Crystal & Symmetry & Theory & Result \\
\hline
Sc6MgPd5 & Immm & r²SCAN & bare intraband plasma frequency ħω_p 4.20 eV; minimum unscreened ħω_p over polarizations 3.43 eV; lowest plasmon energy 11.91 eV; plasmonic quality factor −ε$_1$/ε$_2$ at 633 nm 0.53; solar energy absorption of an opaque layer 40 %; fraction of daylight transmitted by a 10-nm-thick film 52 % \\
PtSn$_2$ & P2$_1$/c, monoclinic & r²SCAN & bare intraband plasma frequency ħω_p 4.98 eV; minimum unscreened ħω_p over polarizations 4.04 eV; lowest plasmon energy 14.29 eV; solar energy absorption of an opaque layer 38 %; fraction of daylight transmitted by a 10-nm-thick film 22 %; width of the hyperbolic region 0.00 eV \\
Mg$_2$IrZn$_6$ & P4$_2$/mnm, tetragonal & r²SCAN & bare intraband plasma frequency ħω_p 5.64 eV; minimum unscreened ħω_p over polarizations 5.40 eV; lowest plasmon energy 14.31 eV; plasmonic quality factor −ε$_1$/ε$_2$ at 633 nm 0.68; solar energy absorption of an opaque layer 29 %; fraction of daylight transmitted by a 10-nm-thick film 22 % \\
La$_4$RhSi & C2/c, monoclinic & r²SCAN & bare intraband plasma frequency ħω_p 2.24 eV; minimum unscreened ħω_p over polarizations 1.92 eV; lowest plasmon energy 11.24 eV; plasmonic quality factor −ε$_1$/ε$_2$ at 633 nm 0.03; solar energy absorption of an opaque layer 42 %; fraction of daylight transmitted by a 10-nm-thick film 23 % \\